{"compound": "Nb3MoCoNiCu2", "space_group": "Pmm2", "method": "DFT-r2SCAN", "net magnetization [μB per atom]": 0.1}
{"compound": "nickel gold antimonide (Ni3AuSb8)", "space_group": "R-3", "system": "(0001) slab, 3.6 Å slab", "method": "BEEF-vdW", "remark": "doubtful", "mean density of states in a window of roughly ±0.2 eV centred on EF [states/eV per atom]": 0.511}